First-principles data

Compound	Symmetry	Method	Valence-band separation Ev1 − Ev2 [eV]
AgCuK4As2	No. 12	r²SCAN+rVV10	0.23
K3NbO9P2	No. 14	r2SCAN meta-GGA	0.00